reaction Al(N(CH3)2)3* → Al(N(CH3)2)2* + N(CH3)2* on Al-terminated RuAl(100) precovered with 14.9 Al per nm², 1.61 nm² cell / harmonic transition-state theory on rev-vdW-DF2 (remark: this method missed its lab check on clean surfaces' barriers; the layer is metastable; may be too fast, as any rise to the separated fragments isn't counted) / log10 of the reaction probability per collision from the gas (300 °C): 0.0
α-Al2O3 (R-3c), Ga on Al's site next to a vacancy of Al, charge 0, spin 3/2, about C1 symmetry, nucleus: O with 2 Al at 1.87 to 1.93 Å and 1 Ga at 2.03 Å, with the most spin / r²SCAN on HSE06 geometries (remark: a state with opposed spins is lower; the ground state is unsure; in a test radical the isotropic part was over 25% off the all-electron value) / isotropic ¹⁷O hyperfine coupling a: -29.5 MHz / axial ¹⁷O hyperfine coupling b (A∥ = a + 2b): -36.4 MHz